Computed values

crystal  symmetry  method  remark  mean electron mass [m_e]
ScBiSb2Te6  Cm, monoclinic  r2SCAN+rVV10  doubtful  0.46
ordered Sn0.1Ge0.2Si0.7  P1, triclinic  r2SCAN+SOC  -  0.26
Sc2AlIn2GaN6  C2, monoclinic  DFT-PBE  doubtful  0.64
Mg2H4MoWO10  P1, triclinic  DFT-PBEsol  doubtful  5.00